Calculations on the (110) surface plane of TiMnFeCo [F-43m, cubic] (6.1 Å thick layer) with PBEsol+DMFT yield a maximum long-time d-shell magnetic moment in the paramagnetic phase of 3.601 μB and a largest instantaneous d-shell magnetic moment of 3.744 μB. With r²SCAN, we obtain for a neutral H vacancy (site 3 of 5) in InNH5OF4 [P-1] (24-atom cell) a net spin magnetic moment per cell of 1 μB. Calculations on the (11-20) surface plane of Ir$_{2}$PdNi [R-3m, rhombohedral] (5.4 Å thick layer) with vdW-DF-cx yield a density of states within about 0.2 eV of the Fermi energy of 1.814 states/eV per atom. With r²SCAN+D3(BJ)-ATM, we obtain for substitutional Hf on the Ga site in Ga$_{2}$S$_{2}$Te [I4$_{1}$md, tetragonal] (1 out of 16) (remark: doubtful: it includes the strain energy of another functional's geometry) a substitution energy E$_{sub}$ of 0.10 eV. Calculations on Cu2SiSSe2 [Cmc21] with MACE-MPA-0 (machine-learned potential) yield a V/N of 20.1 Å^3/atom. With HSE, we obtain for the (100) surface plane of Be$_{2}$SnGeP$_{4}$ [I-4, tetragonal] (5.3 Å thick layer) (remark: doubtful: the cells may differ in a second way, such as a distortion that only some of them made, so their differences needn't come from the stated change) an electron affinity (EA) of 4.39 eV. Calculations on the (010) surface of AgCu2GaS4 [Pmn21] (12.7 Å film) with HSE yield a density of states within about 0.2 eV of the Fermi energy of 0.453 states/eV per atom. With HSE06+D3(BJ), we obtain for substitutional Br on the S site (site 1 of 3) in HfSn$_{2}$S$_{6}$ [P-3m1, trigonal] (1 out of 24) (remark: doubtful: it includes the strain energy of another functional's geometry) a substitution energy E$_{sub}$ of 0.45 eV. With HSE12s, we obtain for substitutional Hf on the Nb site in NbVMo$_{6}$ [Amm2, orthorhombic] (1 out of 4) a density of states within about 0.4 eV of the Fermi energy of 0.427 states/eV per atom. With rVV10, we obtain for monoclinic HfTaS2Se2 [Cm] a formation energy from the elements of -1.19 eV per atom. Calculations on a neutral vacant Pd site in Y$_{3}$PtPd$_{2}$In$_{3}$ [P31m, trigonal] (27-atom supercell) with r²SCAN yield an average outward breathing displacement of the defect's nearest neighbours of 0.016 Å and a largest atomic shift in the host crystal of 0.043 Å. Calculations on substitutional Te on the Br site in CuGaBr$_{4}$ [I-4, tetragonal] (1 out of 20) with GGA-PBEsol yield a substitution energy E$_{sub}$ of 1.77 eV. Calculations on the (110) surface plane of Sc$_{4}$AgCu [P4/mmm, tetragonal] (6.9 Å thick layer) with r²SCAN+D3(BJ) yield a surface energy of 1.50 J m⁻². With r²SCAN, we obtain for CrMoCN [P-3m1, trigonal] a V/N of 9.1 Å^3/atom. Calculations on InAl$_{2}$Ga$_{2}$P$_{3}$As$_{2}$ [Cm, monoclinic] with r²SCAN yield a harmonic average of the effective mass of holes over crystal directions of 0.251 m_e and an energy of mixing ΔE$_{mix}$ (reference states: InAl$_{4}$P$_{3}$As$_{2}$ and InGa$_{4}$P$_{3}$As$_{2}$, both in space group Imm2) of 2.485 meV/atom. With HSE, we obtain for the (110) surface plane of AuBi [Fm-3m, cubic] (10.3 Å thick layer) a work function of 4.48 eV. With PET-OMat-S+D3(BJ) (machine-learned potential), we obtain for In5Ga3Se8 [Pm] a bulk elastic modulus of 29 GPa. Calculations on a neutral vacant Mo site in a sheet of MnTeMoO$_{6}$ (36-atom supercell) with HSE yield a calculated widest band gap in the vicinity of the Fermi level of 2.268 eV, a calculated E$_{gap}$ (HOMO-LUMO) of 2.268 eV, a net spin magnetic moment per cell of 20 μB and a max. atomic spin moment m$_{s}$ of 4.385 μB. Calculations on Cd$_{5}$SeTe$_{4}$ [Imm2, orthorhombic] with HSE yield a formation energy from the elements of -0.63 eV per atom. With r²SCAN, we obtain for a neutral vacant B site in BaPd$_{4}$B [Pnma, orthorhombic] (24-atom supercell, referenced to the pure elements) a formation energy E$_{f}$ of 1.35 eV. With r²SCAN+SOC, we obtain for substitutional Hf on the Zr site in ZrNb$_{3}$C$_{3}$ [R3m, rhombohedral] (1 out of 4) a density of states within about 0.4 eV of the Fermi energy of 0.518 states/eV per atom. Calculations on Mn2Ge [P-62m] with r²SCAN yield an isotropic aggregate V$_{S}$ of 2.998 km s⁻¹ and a Debye temperature Θ$_{D}$ from the average sound velocity of 411.3 K. Calculations on the (11-20) surface plane of KMg$_{2}$Cd$_{2}$As$_{3}$ [R-3m, rhombohedral] (11.0 Å thick layer) with HISS yield an electron affinity (EA) of 3.39 eV. With r²SCAN, we obtain for KV$_{2}$Br$_{3}$Cl$_{3}$ [Cm, monoclinic] a formation energy from the elements of -1.67 eV per atom.